amorphous InGaZnO4 of low density (5.53 g/cm³), Ga atom (bonded to 5 O; 3.78 Å from the defect) at interstitial H (charge -1; as H on metal; nearest metals In at 1.9 Å, In at 2.3 Å, Ga at 3.2 Å, In at 3.2 Å and In at 3.3 Å); LAK on r2SCAN geometries (remark: such values missed their lab check; a learned potential made the glass; usually not the lowest form at this charge; the sign means little, as η is near 1); ⁷¹Ga quadrupole coupling constant (C_Q) 6.4 MHz